Computed values

- La3Zn4Sn2 (space group C2/m): r2SCAN first-neighbor distance r(Zn–Zn) 2.53 Å, closest Zn–Sn contact distance 2.73 Å, closest La–Zn contact distance 3.17 Å
- In2ScY4 (space group No. 166): r2SCAN closest Y–In contact distance 3.07 Å, closest Y–Sc contact distance 3.28 Å
- Ti8PtAg3 (space group P4/mmm): r2SCAN closest Ti–Pt contact distance 2.73 Å, first-neighbor distance r(Ti–Ti) 2.79 Å, closest Ti–Ag contact distance 2.89 Å
- ClCuNbO3 (space group No. 2): r2SCAN closest Nb–O contact distance 1.77 Å, closest Cu–O contact distance 1.90 Å, closest Cu–Cl contact distance 2.27 Å
- Hf4AgSi4 (space group C2/m): r2SCAN first-neighbor distance r(Si–Si) 2.37 Å, closest Ag–Si contact distance 2.50 Å, closest Hf–Si contact distance 2.67 Å
- Ba2O6PdU (space group No. 12): r2SCAN closest U–O contact distance 1.99 Å, closest Pd–O contact distance 2.02 Å, closest Ba–O contact distance 2.63 Å
- FePd2Pt2 (space group I4/mmm): r2SCAN closest Fe–Pt contact distance 2.65 Å, first-neighbor distance r(Pd–Pd) 2.74 Å
- B4Br23Tb16 (space group No. 12): r2SCAN+rVV10 closest Tb–B contact distance 2.46 Å, closest Tb–Br contact distance 2.80 Å